Computed values

Crystal & Case & Functional & Remark & Adsorption energy (negative if bound) [eV] \\
\hline
SiHMe3 adsorbed on TiN(111), with a full layer of O in the places of the next N & coverage 1.08 per nm², intact & r²SCAN+rVV10 & not checked against measurements; an idealized termination & -0.35 \\